DFT results

| crystal | space group | system | method | remark | result |
|---|---|---|---|---|---|
| rhombohedral ordered Sc0.5Al0.5N | R3m | +1.5% biaxial strain in the (10-10) plane, other dimensions held | DFT (PBEsol) | - | frequency of the lowest Γ-point optical mode (negative values denote imaginary frequencies) 163.1 cm-1; mean high-frequency relative permittivity 6.032; n_avg (long-wavelength limit, mean over directions) 2.456 |
| orthorhombic Al5Cu4Ir3 | Cmm2 | - | PET-OMat-S (machine-learned potential) | - | frequency of the lowest Γ-point optical mode (negative values denote imaginary frequencies) -72.03 cm-1 |
| CaTiO2Te | P3m1 | +2.25% shear strain between [0001] and [1-100] | SevenNet-0 (machine-learned potential) | - | frequency of the lowest Γ-point optical mode (negative values denote imaginary frequencies) -66.33 cm-1 |
| 1T-PtS2 | - | - | DFT-LDA | - | frequency of the lowest Γ-point optical mode (negative values denote imaginary frequencies) 296.7 cm-1 |
| orthorhombic ordered Sn0.25Si0.25Ge0.5 | Pmm2 | - | GFN1-xTB (tight binding) | - | frequency of the lowest Γ-point optical mode (negative values denote imaginary frequencies) 43.84 cm-1 |
| Sc3BSn | Pm-3m | - | DFT (PBEsol) | - | frequency of the lowest Γ-point optical mode (negative values denote imaginary frequencies) 126.9 cm-1 |
| In3GaTe4 | I422 | - | DFT (PBEsol) | - | frequency of the lowest Γ-point optical mode (negative values denote imaginary frequencies) -47.37 cm-1 |
| AuCu3-type Ga3Lu | - | +1.5% uniaxial strain along [111] | PET-OMat-S (machine-learned potential) | - | frequency of the lowest Γ-point optical mode (negative values denote imaginary frequencies) 80.89 cm-1 |
| NiSi2 | Fm-3m | - | PET-MAD-S 1.6 (machine-learned potential) | - | frequency of the lowest Γ-point optical mode (negative values denote imaginary frequencies) 324.6 cm-1 |
| rhombohedral SbAs | R3m | +3% shear strain between [11-20] and [0001] | SevenNet-l3i5 (machine-learned potential) | - | frequency of the lowest Γ-point optical mode (negative values denote imaginary frequencies) 125.8 cm-1 |
| orthorhombic FeMgF4 | Cmmm | -0.75% uniaxial strain along [001] | DFT (PBEsol) | doubtful | frequency of the lowest Γ-point optical mode (negative values denote imaginary frequencies) -56.05 cm-1 |
| cubic Li2Mg | Fd-3m | -1% biaxial strain in the (001) plane | MEAM (force field) | - | frequency of the lowest Γ-point optical mode (negative values denote imaginary frequencies) -41.75 cm-1 |